Compound & Symmetry & System & Functional & Remark & Result \\
\hline
corundum-type gallium(III) oxide & - & selenium atom occupying an oxygen lattice site (Se_O) & r2SCAN & - & r_min(Se–O), charge state q = +6 1.71 Å; magnitude of the Se displacement from its lattice site for defect charge +6 1.25 Å; r_min(Se–O), charge state q = +5 1.71 Å; magnitude of the Se displacement from its lattice site for defect charge +5 1.34 Å; r_min(Se–O), charge state q = +4 1.77 Å; magnitude of the Se displacement from its lattice site for defect charge +4 1.32 Å \\
dimerized Ge(100)-(2×1) with one terminal Ge-H bond per dimer atom & - & etch step (*Ge)2GeBr2 → the surface without it + GeBr2(g) (GeBr2 leaving; once the site has reacted with 1 HBr), 1.28 nm² cell & RPBE//r2SCAN+rVV10 & r2SCAN+rVV10 missed its lab check on desorption & rxn energy (to sep. products) 0.65 eV \\
aqueous cleavage of the Zn-O bond of Zn(OH)(H2O)2-OSn(OH)3 (a cluster model of an oxide of In, Ga, Zn or Sn, such as IGZO or ITO) by H2O2 (keeping its O-O bond) & - & 3 further explicit waters, etchant at 1 mol/L, a path on which the metal first binds the new group & PBE0-D3(BJ)/SMD//B3LYP-D4 & this method missed its lab check; in ωB97M-V/SMD it lies below a neighboring minimum, so is no barrier from that side; includes the metal's uptake of water; the metal may hold too few waters; forms with a further bridge, which can be much lower, were left out & relative free energy of the second transition structure (H transfer) at 25 °C, with the sum of the isolated reactants set to zero -78.2 kJ mol⁻¹ \\
LiAl₃ & Pm-3m & reconfigured defect derived from N substituting for Al & r2SCAN & not checked against measurements; a host atom left its site as it relaxed; may not be converged with the cell's size & formation energy relative to the most stable N site in the extreme Al-rich limit, where a native defect has zero formation energy 0.76 eV; formation energy relative to the most stable N site in the extreme Li-rich limit, where a native defect has zero formation energy 0.63 eV; relative formation energy of N (most stable site = 0) at chemical potentials midway between the two limits 0.69 eV \\
GaEt3 adsorbed on fluorinated bixbyite In2O3(111), with 3.4 bridging F per nm² & - & coverage 0.56 per nm², intact & RPBE-D3//r2SCAN+rVV10 & not checked against measurements; at best metastable, as a reacted form is lower in r2SCAN+rVV10 & Ead (negative values indicate attraction to the surface) -0.85 eV \\
Ag(111) surface carrying 6.9 adsorbed bromine atoms per nm², with no termination before adsorption & - & 0.86 nm² cell & r2SCAN+rVV10 & a rebuilt layer, which a real surface needn't reach & initial mean Bader charge on lifted surface Ag with 2 bonds to added Br -0.02 e; Bader charge after modification (mean), lifted surface Ag bonded to 2 added Br 0.45 e; Ag–Ag distance prior to modification, averaged over the intact back bonds of a lifted surface Ag that ends up bound to 2 added Br 2.883 Å; avg. d(Ag–Ag) of intact backbonds after modification (lifted surface Ag bound to 2 added Br) 3.055 Å \\
an α-In2Se3-type monolayer of In2Se2Te (Se-In-Se-In-Te from the bottom) & - & the polar form is the one with its fourfold metal below, uniform polarization reversal at fixed lattice, starting with the fourfold metal below and sixfold above, s is the path length over all atoms & r2SCAN+rVV10 & not checked against measurements; rough, as the gap is nearly or fully closed & ΔV at s = 2.72 Å (vacuum above minus vacuum below) 0.48 V; ΔV at s = 3.12 Å (vacuum above minus vacuum below) 0.86 V; ΔV at s = 3.52 Å (vacuum above minus vacuum below) 1.11 V; ΔV at s = 3.91 Å (vacuum above minus vacuum below) 1.30 V; ΔV at s = 4.29 Å (vacuum above minus vacuum below) 1.42 V; ΔV at s = 4.68 Å (vacuum above minus vacuum below) 1.49 V \\
amorphous In-Zn-O with In:Zn = 1:2 & - & O atom (bonded to 2 In and 2 Zn; 3.85 Å from the defect) at interstitial H (charge -1; as a hydroxyl; nearest metals Zn at 2.3 Å, Zn at 2.4 Å, In at 2.8 Å, Zn at 3.0 Å and In at 3.0 Å) & HSE06 on r2SCAN geometries & such values missed their lab check; a learned potential made the glass; it may ionize in a larger cell; metals trap two of the electrons, and in HSE06 such forms are almost never as stable as charge +1 & ¹⁷O C_Q 3.39 MHz \\
Pt(111)-supported Ta6 cluster & - & lowest form found, unreacted with the surface & RPBE & the same calculation in r2SCAN+rVV10 missed its lab check; a larger cell may hold a lower, longer shape; rests on an intact structure that is metastable against reacting with the surface & Eb = [n E_adatom/slab − E_cluster/slab − (n − 1) E_slab]/n -0.49 eV; energy required to detach a single atom from the cluster onto the bare surface as an isolated adatom -0.47 eV; energy per atom relative to the bulk metal 0.51 eV; binding energy per atom relative to free atoms (positive = bound) 6.96 eV; energy required to break up into separate 4- and 2-atom clusters on the surface 0.04 eV; energy required to break up into separate 3- and 3-atom clusters on the surface 0.43 eV \\
ruthenium & P6₃/mmc & ordered alloy formed by replacing 1 out of every 16 Ru atoms with Os, neutral Ru15Os cell of symmetry P-6m2 & r2SCAN & good to about 1 Å³ & volume difference from the pure host crystal per osmium atom 0.5 Å³ \\
bare SnO₂(110) (rutile) & - & recoil ejection of O from the surface, kick 25° from the outward normal at a random open azimuth to the O atom, which has 2 O-Sn bonds to the surface and is outermost, 1.29 nm² cell at 0 K & r2SCAN & - & mean length of its O–Sn bonds with the surface prior to the kick 1.98 Å; net atomic charge from Bader analysis of the O atom about to be kicked -1.19 e; mean Bader charge on the bonded Sn neighbors before the kick 2.51 e \\
Co(0001) (clean surface) & - & surface Co atom (bonded to 9 Co, and to W of the adsorbate; 0.2 Å below the adsorbate-free surface's top heavy atom) beside intact adsorbed WF6, coverage 1.19 per nm² & PBEsol ΔSCF on r2SCAN+rVV10 geometries & its lab check passed, but had no case like this; partly dissociated, with a bond stretched by over 18%; its calibration, in a metal, may not carry over; about the mean of a spin-split line & BE(Co 2p3/2) relative to the Fermi edge with single-line experimental calibration 778.39 eV \\
aqueous [Ni(CH2N5)2(OH)(H2O)3]⁻ & - & octahedral, triplet, ligand bound by 2 ring N; ligand, in any protonation state: 5-aminotetrazolate & B3LYP-D4/C-PCM with 12 explicit outer waters & a species may have a lower form & average Ni–N(ring) bond length 2.094 Å; mean Ni–O(hydroxo) distance 2.056 Å; mean Ni–O(aqua) distance 2.161 Å; number of solute–outer water hydrogen bonds with the solute as donor 7; number of HOH···solute hydrogen bonds from the outer waters 8 \\
monoclinic HfO2 & P21/c & S on O's site next to Sr on Hf's site, charge -1, spin 1/2, on the O site with 3 Hf at a mean 2.08 Å, about C1 symmetry & r2SCAN on HSE06 geometries & this charge is never the stable one & total spin population on the Hf atoms 0.00 electrons; total spin population on the O atoms 0.42 electrons; total spin population on the S atoms 0.56 electrons; total spin population on the Sr atoms 0.02 electrons \\
[RuO₂(H₂PO₄)(OH)(H₂O)] in water & - & trigonal bipyramidal, singlet, ligand bound by 1 phosphoryl O, protonated at phosphoryl O ×2; ligand, in any protonation state: phosphate & ωB97M-V/SMD//B3LYP-D4 with no outer waters & a closed shell was kept, though an open one is lower & partial charge on Ru from IAO population analysis 1.83 e; IAO fragment charge of the H₂PO₄ ligand -0.56 e; average IAO charge per oxo ligand -0.55 e; aqua ligand charge (IAO) 0.21 e; sum of IAO atomic charges over the OH ligand -0.39 e; q_IAO(most positive H) 0.451 e \\
As_In near the HfO₂/In-terminated InAs(001) interface & - & 3.5 Å into the InAs from interface 2, the lower cation-terminated (001) face of InAs against HfO2, at a site bonded to 4 As, Fermi level at the VBM of InAs, against grey As and tetragonal In & HSE06 & one site in one model; a hybrid's energy for a metal is a doubtful reference; not checked against measurements & ΔHf (q = +2) 1.03 eV; ΔHf (q = +1) 1.62 eV; ΔHf (q = 0) 2.07 eV \\
amorphous Al₂O₃ on the (001) surface of bixbyite In₂O₃ & - & O atom (bonded to 3 Al at 1.82 to 1.97 Å; 3.2 Å from the defect's centre; 2.3 Å into the amorphous Al2O3 from the interface) at an O vacancy with added Cl (charge +1; 2.1 Å into the amorphous Al2O3 from the interface) in a stack & HSE06 ΔSCF & atoms' shifts narrowly missed their lab check; one small model of the interface; includes a wider rearrangement of the stack; includes this model's interface dipole & core-level O 1s binding-energy shift (relative to the mean line inside the bixbyite In2O3 without the defect) 1.05 eV \\
iridium monosilicide & Pnma & ruthenium diffusion by exchange with a vacancy, on Ir's site, paired with a vacancy of Ir, axes b < a < c & r2SCAN & - & Bader charge on Ru at the saddle point -0.73 e; m_Ru at the TS 0 Bohr magnetons; saddle-point relaxation volume 0.3 Å³; shortest Ru–Si separation in the transition-state geometry 2.32 Å; shortest Ru–Ir separation in the transition-state geometry 2.73 Å \\
amorphous In-Ga-Zn oxide (In:Ga:Zn = 3:2:1) & - & Ga atom (with a share of the trapped electrons; neighbours O at 1.92, 1.94 and 1.96 Å; nearest metal In at 2.70 Å; 2.84 Å from the defect) at an O vacancy holding one H (charge -1; as H on metal; the missing O was bonded to 1 In and 2 Ga; nearest metals Ga at 1.8 Å, In at 2.4 Å, Ga at 2.8 Å, In at 3.4 Å and Ga at 3.5 Å) & r2SCAN & such values missed their lab check; a learned potential made the glass; it may ionize in a larger cell; metals trap two of the electrons, and in HSE06 such forms are almost never as stable as charge +1 & ⁷¹Ga NMR quadrupolar coupling parameter C_Q -18.7 MHz; EFG asymmetry parameter η 0.88 \\
zinc-blende gallium phosphide & F-43m & oxygen–nitrogen complex (O_P–N_P), charge +1, Cs symmetry, local vibrational mode: the highest of 6, mainly a stretch of Ga-N & HSE06 at r2SCAN's lattice & - & harmonic wavenumber for a supercell of 64 lattice sites with single-k-point sampling 557 cm^-1 \\
the gas-phase reaction Sc(Me-amd)3 → Sc(Me-amd)2(CH3) + CH3NCNCH3 & - & Me-amd: N,N'-dimethylacetamidinate & transition-state theory on ωB97M-V//PBE0-D3(BJ) with Lindemann falloff & this method missed its lab check on main-group rates; the saddle lies below the separated products; a bond opens before this saddle, over an unknown barrier & decadic logarithm of the maximum rate coefficient in s⁻¹ at 300 °C in 100 Pa of N₂ -8.6 \\
the gas-phase dissociative ionization e⁻ + WCl2Br3 → WClBr3 + Cl⁺ + 2 e⁻ & - & - & CCSD(T)//ωB97X-D3(BJ) & not checked against measurements; some of this molecule's thresholds have a large triples correction & thermochemical reaction threshold ΔE(0 K) 15.55 eV \\
Al₂Se₃ analogue of monolayer α-In₂Se₃ & - & relaxed from a polar start, fourfold metal below and sixfold above & LDA & not checked against measurements; another form is lower than the polar one & absolute VBM position (referenced to the vacuum above) -6.632 eV; EC − E_vac,top -5.121 eV \\
reactant complex of the gas-phase ligand exchange Ir(acac)(cod) + Al(CH3)3 → Ir(CH3)(cod) + Al(acac)(CH3)2 & - & singlet; acac: acetylacetonate, cod: 1,5-cyclooctadiene & ωB97X-D3(BJ) & - & molar entropy at 298 K and 1 bar referenced to the isolated reactants -180.0 J/(mol K); Hirshfeld charge of the first reactant fragment 0.33 e \\